First-principles data

compound & space group & case & functional & remark & result \\
\hline
Y5ScN6 & C2/m & - & r2SCAN+D3(BJ)+SOC & - & calculated bandgap 0.52 eV \\
In$_3$Al$_4$P$_4$As$_3$ & R3m, No. 160 & - & PET-OMat-S (machine-learned potential) & - & bulk elastic modulus 64 GPa \\
NaLiCuPS$_4$ & I$\bar{4}$, No. 82 & under biaxial strain of -0.8% in the (001) plane & r2SCAN+D3(BJ) & without LO-TO splitting & highest phonon wavenumber at q = 0 (without LO–TO splitting) 533 cm⁻¹ \\
Ca2Cu2AsSb & P-6m2 & +1.2% biaxial strain in the (10-10) plane & DFT-r2SCAN & - & V/N 22.0 Å³ per atom \\